DFT results

Ni2Si (space group Pnma), Cl interstitial migration, in the slowest direction, along [001] | r2SCAN + harmonic transition-state theory (remark: not checked against measurements; the small cell strains the interstitial, raising its energy; the small cell strains the saddle, raising its energy; an unconverged hop may be higher; most of the impurity would be trapped at vacancies, so a measured diffusivity would be lower) | log10 of the diffusivity in m²/s (100 °C) -17.7 | log10 of the diffusivity in m²/s (400 °C) -12.8 | log10 of the diffusivity in m²/s (800 °C) -10.6 | activation energy of diffusion (Arrhenius slope at 400 °C) 0.81 eV | log10 of the diffusion prefactor D0 in m²/s (400 °C) -6.8